First-principles data

| compound | space group | system | theory | smallest-magnitude principal value of the ¹³C hyperfine tensor [MHz] | principal ¹³C hyperfine coupling constant of intermediate magnitude [MHz] | principal ¹³C hyperfine coupling constant of largest magnitude [MHz] | core contribution to A_iso(¹³C) [MHz] |
|---|---|---|---|---|---|---|---|
| C | Fd-3m | Mg on C's site next to interstitial H, charge +1, spin 1, about C3v symmetry, nucleus: C with 1 H at 1.01 Å and 3 C at 1.51 Å, 2.94 Å from the atom with the most spin | HSE06 | -8.01 | -8.01 | -9.39 | 0.36 |